First-principles data

At the rev-vdW-DF2 on r2SCAN+rVV10 geometries level, the reaction Si-CH3 + CH3OH → Si-OCH3 + CH4 of one molecule with one Si-CH3 bond in organosilicate glass (SiCOH) with two methyl groups to three Si (modelled as Si27C18O45H54) (at one 1.84 Å bond picked for a low transition state and for a low product, with the attacked Si bonded to 3 O and 1 C, and the leaving C to 3 H and 1 Si at angles of 109°, 112° and 112° to the bond) (remark: barely checked against measurements; the glass is a bond-switching model; probably about 0.2 eV too low, to judge by coupled cluster on molecules) shows a transition state energy ETS (referenced to the free gas and pristine glass) of 1.41 eV and an activation barrier ΔE‡ referenced to the molecule's most stable precursor state at the bond of 1.97 eV.